Calculated properties

Crystal  Space group  Method  Spectral width of the hyperbolic regime [eV]  Interband ε2 averaged over 800–2500 nm
V2FePtN  P4/mmm  r2SCAN meta-GGA  0.00  45